Simulation summary

We ran r2SCAN+rVV10 on a shorted capacitor of polar (Pca21) Hf0.5Zr0.5O2 (001) between Mo(001) electrodes (8 cation planes thick, ordered alloy, bcc Mo strained to fit the film, abrupt single-domain model, polarization counted from cubic fluorite, planes counted from the interface that the polarization points away from) (remark: not checked against measurements; the electrode is strained by up to 5.6%) and found that its polar cation–anion offset (out of plane, cation plane no. 2) is 0.31 Å, its polar cation–anion offset (out of plane, cation plane no. 3) is 0.31 Å, its polar cation–anion offset (out of plane, cation plane no. 4) is 0.31 Å, its polar cation–anion offset (out of plane, cation plane no. 5) is 0.31 Å, its polar cation–anion offset (out of plane, cation plane no. 6) is 0.32 Å and its polar cation–anion offset (out of plane, cation plane no. 7) is 0.33 Å.
We ran rev-vdW-DF2 on the band of the Si-O stretch of OH bonded to Si (mixed with the motion of the slab's own bonds; the 3rd highest in wavenumber of 3 such; 2 modes per cell) at the reacting site after the step O-SiHCl2* + H2O → O-SiHCl(OH)* + HCl (earlier: SiHCl3 binds at O-H and loses Cl as HCl) on amorphous SiO₂ with a surface OH density of 4.1 nm⁻² (cell area 1.5 nm²) (remark: not checked against measurements; one small patch, and a learned potential made the glass; the product may have lower forms) and found that its out-of-plane IR intensity per cell is 11 km/mol.
When SiCl₃CH₃* dissociation to SiCl₂CH₃* + Cl* at the (110) surface of molybdenum is calculated with optB88-vdW//rev-vdW-DF2 (remark: the same calculation in rev-vdW-DF2 missed its lab check; the saddle is mainly another motion than the bond's breaking), the transition-state energy relative to the adsorbed reactant is 0.29 eV and the TS energy vs. gas-phase reactant is -0.47 eV.
We ran LAK on r2SCAN geometries on an O atom (bonded to 2 In and 1 Ga; 3.81 Å from the defect) at an O vacancy holding two H (charge 0; as two H on metals; the missing O was bonded to 2 In, 1 Ga and 1 Zn; nearest metals Ga at 1.7 Å, Zn at 2.0 Å, In at 2.2 Å, In at 2.6 Å and Zn at 3.3 Å) in amorphous InGaZnO₄ generated with a cooling rate of 3 K/ps (remark: such values missed their lab check; a learned potential made the glass) and found that its ¹⁷O NMR quadrupolar coupling parameter C_Q is 5.45 MHz.
We ran r2SCAN+rVV10 on antipolar orthorhombic (Pbca) ZrO₂ doped with 6.25 cat.% Gd, charge-compensated by oxygen vacancies on 1.56% of the O sites (in-plane lattice fixed to the polar phase's (111) plane at -2% biaxial strain, most stable orientation of this phase, one Zr₃₀Gd₂O₆₃ special quasirandom structure) (remark: not checked against measurements) and found that its short lattice constant of the pseudocubic cell is 5.021 Å, its intermediate pseudo-cubic cell parameter is 5.082 Å and its long-axis lattice parameter of the pseudocubic cell is 5.236 Å.
We ran r2SCAN+rVV10 on AlMe2Cl adsorbed on a free monolayer of WSe2 (molecular adsorption, coverage 0.66 nm⁻²) and found that its Bader charge on the adsorbate (net, positive for electron loss) is -0.02 e and its vacuum-level change caused by the adsorbate is 0.31 eV.
When the gas-phase reaction SnMe3(NHtBu) → SnMe3(NH2) + Me2C=CH2 is calculated with PBE0-D3(BJ), the modulus of the imaginary harmonic frequency of the transition structure is 1023 cm⁻¹, the interatomic distance between carbon and hydrogen in the transition state, for the bond that breaks is 1.700 Å, the interatomic distance between nitrogen and carbon in the transition state, for the bond that breaks is 1.566 Å and the d_TS(N-H), forming bond is 1.138 Å.
When polar orthorhombic (Pca21) Hf0.5Zr0.5O2 with Al on 6.25% of the cation sites, compensating vacancies on 1.56% of the O sites and uncompensated vacancies on 3.12% of the O sites (stress-free, one quasi-random Hf15Zr15Al2O61 cell, uniform polarization reversal through the tetragonal structure) is calculated with HSE06 on r2SCAN+rVV10 geometries, the calculated band-gap energy (at the transition state) is 1.8 eV.